Computed values

| Formula | Space group | Functional | Remark | V/N [Å³/atom] |
|---|---|---|---|---|
| Co12IrRu3Nb8 | R-3m, no. 166 | SevenNet-l3i5 (machine-learned potential) | - | 13.6 |
| V2NAs | P63/mmc, no. 194 | DFT-PBEsol | - | 11.4 |
| K4H3F | I4/mmm | DFT (r2SCAN) | - | 21.3 |
| Au8Cr | I4/mmm, no. 139 | DFT (r2SCAN) | - | 17.3 |
| Na3K3AsP2H3 | R3, no. 146 | hybrid DFT (HSE06) | - | 23.8 |
| CrBr2 | P42/mnm, no. 136 | DFT-PBEsol | doubtful: it relaxed to a cell whose proportions differ from the given one's by over 8% | 25.0 |
| CaNi4Si6 | I-42m | DFT-PBEsol | - | 13.9 |
| Mg2Cd3S3Te2 | R3m | DFT (r2SCAN) | - | 28.2 |